Crystal & Symmetry & Case & Theory & Remark & Result \\
\hline
TiSn3S8 & P3m1 & +1% uniaxial strain along [1-100] & PBE0-1/3 & - & calculated VBM–CBM gap 2.70 eV \\
CuTaVO6 & P-1 & P-1 order with 67% unlike pairs & r²SCAN & not the ground state & formation energy from the elements -2.33 eV atom⁻¹ \\